Simulation summary

| Formula | Symmetry | Case | Method | Remark | Result |
|---|---|---|---|---|---|
| CuSc₄C₂Sb | P6̄m2 | Ge_Sb, 1 of 4 replaced | r2SCAN | doubtful: the cells may differ in a second way, such as a distortion that only some of them made, so their differences needn't come from the stated change | DOS near E_F (about ±0.4 eV) 0.469 states/eV per atom |
| V₄MgO₁₀ | Amm2 | Cr_V (8-fold site), doped with 12.5% chromium | MS-B86bl | - | DOS near E_F (about ±0.4 eV) 0.168 states/eV per atom; spin polarisation of the electronic states near the Fermi level 86.99 %; net spin magnetization integrated over the cell 5 μB; largest on-site spin moment 1.176 μB |